## SnSi4Ge5 [R3m], +1.6% uniaxial strain along [0001], other dimensions held
PBEsol results
calculated energy gap: 0.00 eV